Computed values

SiO2/Si(001) stack (structure 3), Si atom (bonded to 3 Si at 2.35 to 2.50 Å; 2.1 Å from the defect's centre; 3.7 Å into the Si from the interface) at a Si vacancy (charge 0; 4.8 Å into the Si from the interface) in a stack by PBEsol ΔSCF on HSE06 geometries (remark: atoms' shifts narrowly missed their lab check; one small model of the interface; the frozen core made Si's shifts 12% too large in test molecules) -> binding-energy shift of the Si 2p photoemission line from its mean position in the defect-free Si interior 0.15 eV, initial-state Si 2p CLS vs. the mean line of the defect-free Si interior 0.53 eV, final-state relaxation part of the Si 2p chemical shift vs. the average line inside defect-free silicon -0.38 eV
nitrided SiO2 on the (0001) and (000-1) faces of 4H-SiC, Si atom (bonded to 3 O at 1.64 to 1.65 Å and 1 Si at 2.53 Å; 1.3 Å from the defect's centre; 5.8 Å into the amorphous SiO2 from the interface at the C face (000-1) of 4H-SiC) at an O vacancy (charge 0; 5.4 Å into the amorphous SiO2 from the interface at the Si face (0001) of 4H-SiC) in a stack by PBEsol ΔSCF on HSE06 geometries (remark: atoms' shifts narrowly missed their lab check; one small model of the interface; the frozen core made Si's shifts 12% too large in test molecules) -> Si 2p BE shift vs. the same atom without the defect -0.58 eV, initial-state part of the defect-induced Si 2p BE shift (same atom, with vs. without the defect) -0.06 eV, Si 2p chemical shift due to final-state effects, relative to the same atom in the defect-free system -0.52 eV